a-InGaO (In:Ga = 3:1), In atom (bonded to 5 O; to 6 O without the defect; 2.61 Å from the defect) at an O vacancy (charge +2; the missing O was bonded to 2 In and 2 Ga; nearest metals Ga at 2.3 Å, In at 2.3 Å, Ga at 2.4 Å, In at 2.6 Å and Ga at 3.4 Å) by HSE06 on r2SCAN geometries (remark: such values missed their lab check, which had only other elements; a learned potential made the glass; includes a lasting rearrangement of the glass) → ¹¹⁵In quadrupolar coupling constant C_Q -249 MHz
amorphous indium gallium zinc oxide with an atomic ratio of In:Ga:Zn = 4:1:1, In atom (bonded to 6 O; 3.29 Å from the defect) at an O vacancy with one H 4.1 Å away (charge -1; as H on metal; the missing O was bonded to 3 In and 1 Ga; the metals nearest to the vacant site are In at 1.6 Å, In at 1.7 Å, In at 2.5 Å, In at 3.3 Å and In at 3.4 Å) by LAK on r2SCAN geometries (remark: such values missed their lab check, which had only other elements; a learned potential made the glass; it may ionize in a larger cell; metals trap two of the electrons, and in HSE06 such forms are almost never as stable as charge +1) → ¹¹⁵In quadrupolar coupling constant C_Q -231 MHz
amorphous indium gallium zinc oxide with an atomic ratio of In:Ga:Zn = 1:4:1, In atom (bonded to 6 O at 2.10 to 2.50 Å), sample 8, generated by quenching, no defect introduced by r2SCAN with semicore states (remark: such values missed their lab check, which had only other elements; a learned potential made the glass) → ¹¹⁵In quadrupolar coupling constant C_Q -204 MHz
amorphous-phase In2O3, In atom (bonded to 5 O; 2.10 Å from the defect) at an O vacancy (charge +2; the missing O was bonded to 3 In; nearest metals In at 2.0 Å, In at 2.1 Å, In at 2.2 Å, In at 3.4 Å and In at 3.6 Å) by LAK on r2SCAN geometries (remark: such values missed their lab check, which had only other elements; a learned potential made the glass) → ¹¹⁵In quadrupolar coupling constant C_Q -174 MHz
amorphous indium gallium zinc oxide with an atomic ratio of In:Ga:Zn = 3:1:2, In atom (bonded to 5 O; 3.26 Å from the defect) at an O vacancy holding one H (charge -1; as H on metal; the missing O was bonded to 1 In and 2 Zn; nearest metals Zn at 1.8 Å, Zn at 2.0 Å, In at 2.1 Å, In at 3.3 Å and Ga at 3.4 Å) by HSE06 on r2SCAN geometries (remark: such values missed their lab check, which had only other elements; a learned potential made the glass; it may ionize in a larger cell; metals trap two of the electrons, and in HSE06 such forms are almost never as stable as charge +1) → ¹¹⁵In quadrupolar coupling constant C_Q -189 MHz
amorphous In-Ga oxide (In:Ga = 1:2), In atom (bonded to 5 O and 1 H; to 5 O without the defect; 2.38 Å from the defect) at interstitial H (charge -1; as H on metal; nearest metals Ga at 1.8 Å, In at 2.1 Å, In at 2.4 Å, In at 3.3 Å and Ga at 3.5 Å) by LAK on r2SCAN geometries (remark: such values missed their lab check, which had only other elements; a learned potential made the glass; usually not the lowest form at this charge; includes a lasting rearrangement of the glass) → ¹¹⁵In quadrupolar coupling constant C_Q -234 MHz
amorphous indium gallium zinc oxide with an atomic ratio of In:Ga:Zn = 2:3:1, In atom (bonded to 5 O; to 4 O without the defect; 1.75 Å from the defect) at an O vacancy (charge +2; the missing O was bonded to 2 In and 1 Ga; nearest metals In at 1.7 Å, Ga at 2.1 Å, In at 2.5 Å, Ga at 2.8 Å and Zn at 3.0 Å) by r²SCAN (remark: such values missed their lab check, which had only other elements; a learned potential made the glass; includes a lasting rearrangement of the glass) → ¹¹⁵In quadrupolar coupling constant C_Q 114 MHz, electric-field-gradient (EFG) asymmetry η 0.86
a-InZnO (In:Zn = 1:1), In atom (bonded to 5 O at 2.08 to 2.34 Å), sample 7, generated by quenching, no defect introduced by r2SCAN with semicore states (remark: such values missed their lab check, which had only other elements; a learned potential made the glass) → ¹¹⁵In quadrupolar coupling constant C_Q -192 MHz
amorphous In-Zn oxide (In:Zn = 1:3), In atom (bonded to 5 O; 2.87 Å from the defect) at interstitial H (charge -1; as a hydroxyl; nearest metals Zn at 2.5 Å, Zn at 2.6 Å, Zn at 2.7 Å, Zn at 2.7 Å and In at 2.9 Å) by HSE06 on r2SCAN geometries (remark: such values missed their lab check, which had only other elements; a learned potential made the glass; it may ionize in a larger cell; metals trap two of the electrons, and in HSE06 such forms are almost never as stable as charge +1; includes a lasting rearrangement of the glass) → ¹¹⁵In quadrupolar coupling constant C_Q -163 MHz
low-density amorphous structure of InGaZnO4 at 4.75 grams per cubic centimetre, In atom (bonded to 4 O; to 5 O without the defect; 2.48 Å from the defect) at an O vacancy (charge +2; the missing O was bonded to 1 In and 3 Zn; nearest metals Zn at 2.0 Å, Zn at 2.5 Å, In at 2.5 Å, Zn at 2.9 Å and Zn at 3.2 Å) by LAK on r2SCAN geometries (remark: such values missed their lab check, which had only other elements; a learned potential made the glass) → ¹¹⁵In quadrupolar coupling constant C_Q 238 MHz
amorphous indium gallium zinc oxide with an atomic ratio of In:Ga:Zn = 3:2:1, In atom (neighbours O at 2.08, 2.10, 2.12 and 2.15 Å; H at 1.98 Å; nearest metal Zn at 2.82 Å; 1.98 Å from the defect) at an O vacancy holding one H (charge +1; as H on metal; the missing O was bonded to 2 In, 1 Ga and 1 Zn; nearest metals In at 2.0 Å, In at 2.1 Å, Ga at 2.7 Å, Zn at 2.9 Å and Zn at 3.0 Å) by r²SCAN (remark: such values missed their lab check, which had only other elements; a learned potential made the glass) → ¹¹⁵In quadrupolar coupling constant C_Q -152 MHz, electric-field-gradient (EFG) asymmetry η 0.60
a-InGaO (In:Ga = 2:1), In atom (neighbours O at 2.02, 2.03, 2.10 and 2.10 Å; nearest metal Ga at 3.14 Å; 2.27 Å from the defect) at an O vacancy (charge +2; the missing O was bonded to 3 In and 1 Ga; nearest metals In at 2.3 Å, Ga at 2.4 Å, In at 2.5 Å, In at 3.2 Å and Ga at 3.5 Å) by LAK on r2SCAN geometries (remark: such values missed their lab check, which had only other elements; a learned potential made the glass) → ¹¹⁵In quadrupolar coupling constant C_Q 321 MHz, electric-field-gradient (EFG) asymmetry η 0.45